Calculated properties

[r2SCAN meta-GGA] HfZrAs2S2(100) slab in #44, 3.6 Å thick layer: ionization potential = 3.88 eV
[DFT-LDA] Ge3SeTe2(11-20) slab in #156, 6.1 Å thick layer: ionization potential = 5.27 eV